DFT results

NdGeBO5 [P21/c]
functional: r²SCAN
elastic modulus c44: 70.1 GPa
elastic modulus c55: 69.0 GPa
elastic modulus c66: 73.2 GPa
elastic modulus c15: -13.5 GPa
elastic modulus c25: -2.0 GPa
elastic modulus c35: -14.3 GPa